DFT results

compound, space group, case, functional, result
GaMo4Se8, Imm2, -, r²SCAN, electron DOS effective mass 6.0 m0; effective DOS Nc (T = 300 K) 3.7e+20 per cm³; energy separation to the next conduction band of the same spin 0.89 eV; energy offset to the CBM of the other spin channel 0.79 eV; hole effective mass mh* 4.6 m0; valence-band density-of-states effective mass 4.2 m0
C15H17BrO3S, P-1, -, r2SCAN+rVV10 shifted to the HSE06 gap, refractive index extrapolated to infinite wavelength 1.75; high-frequency dielectric constant 3.07; optical constant n at 589 nm 1.79; long-wavelength Δn 0.302; birefringence value (Δn) at λ = 589 nm 0.346; Abbe number 26
BaP3, C2/m, -, r²SCAN, average Ba Bader charge 1.39 e; average P Bader charge -0.46 e
Ru5GaGe4, P4/mmm, -, r²SCAN, Fermi-level DOS projected onto Ru 4d orbitals (per eV per Ru atom) 0.28; Fermi-level DOS projected onto Ga 4s orbitals (per eV per Ga atom) 0.029; Fermi-level DOS projected onto Ga 4p orbitals (per eV per Ga atom) 0.089; Fermi-level DOS projected onto Ge 4s orbitals (per eV per Ge atom) 0.060; Fermi-level DOS projected onto Ge 4p orbitals (per eV per Ge atom) 0.075
Sr3La3ScSe8, R-3m, -, r2SCAN+rVV10, real part of the dielectric function at 633 nm 3.7; ε″(633 nm) 1.4
PtAu(SO4)2, C2/m, -, r²SCAN, n(O 2p) per atom summed over filled states 4.8; centre of gravity of the occupied O 2p states with respect to the top of the valence band -4.69 eV
Zr3BiTe, P21/m, -, r2SCAN+rVV10, D(EF) with spin-orbit interaction 0.57 per eV per atom
Ta3MnGa2C2, P3m1, -, r²SCAN, interband ε2 at 0.5 eV 42; interband ε2 at 0.75 eV 36; interband ε2 at 1 eV 32; interband ε2 at 1.25 eV 27; interband ε2 at 1.5 eV 23; interband ε2 at 2 eV 20
BaAl3Ge, I4mm, -, r²SCAN, distance between nearest aluminum atoms 2.67 angstrom; shortest Al–Ge distance 2.69 angstrom; shortest Ba–Ge distance 3.50 angstrom
BiCuNpO6, Cc, -, r2SCAN+U, mean Bader atomic volume of bismuth 17.9 Å^3; mean Bader atomic volume of copper 9.4 Å^3; mean Bader atomic volume of neptunium 13.2 Å^3; mean Bader atomic volume of oxygen 14.1 Å^3
Mg6Ga2Al, C2/m, -, r²SCAN, incompressibility 49 GPa
Na2TlInO4, P2/m, -, r²SCAN, mean atomic volume 13 Å³ per atom
Ti2IrSe6, C2/m, -, r2SCAN+rVV10, incompressibility 39 GPa
TiCoNiGe, I-4m2, -, r²SCAN, real part of the dielectric function at 633 nm 13; ε″(633 nm) 22
CaPt3In6, P21/m, -, r²SCAN, Vzz at the Ca nucleus 2.85 ×10²¹ V/m²; ηQ(Ca) 0.22; Ca quadrupolar coupling constant CQ (absolute value) 2.81 MHz; highest zero-field quadrupole resonance frequency of the Ca nuclei 0.599 MHz
Co3GeN, Cmcm, -, r²SCAN, nitrogen site moment -0.06 μ_B
TlLa7Cl12, R-3, -, r2SCAN+rVV10, E_VBM − E_VBM(opposite spin) 0.01 eV; CBM offset between the two spin channels 0.02 eV
La3Ir2Ge3, Cmcm, -, r²SCAN, D(EF) with spin-orbit interaction 0.65 per eV per atom
TaMnIrZn, I-4m2, -, r²SCAN, n(Zn 3d) per atom summed over filled states 9.9; occupied Zn 3d band centre relative to EF -7.53 eV
Sr2CoN, P4/mmm, -, r2SCAN+rVV10, calculated band gap Eg 0.0 eV
HfZrGeC, P-6m2, -, r²SCAN, calculated band gap in the presence of spin-orbit coupling 0.00 eV
Sb2P5O16, Pc, -, r²SCAN, mean Bader atomic volume of antimony 15.6 Å^3; mean Bader atomic volume of phosphorus 2.9 Å^3; mean Bader atomic volume of oxygen 16.9 Å^3
Y2C2Te, C2/c, -, r²SCAN, plasma energy ħω_p 1.76 eV; root-mean-square Fermi velocity 3.53 ×10⁵ m/s; figure of merit ρ0λ 61.2 ×10⁻¹⁶ Ω m²; smallest principal plasma frequency 1.07 eV; maximum plasma frequency 2.08 eV; best-axis ρλ 45.8 ×10⁻¹⁶ Ω m²
Rb2EuF6, P-3m1, 151Eu Mössbauer spectrum, r²SCAN, europium isomer shift referenced to EuF3 10.5 mm/s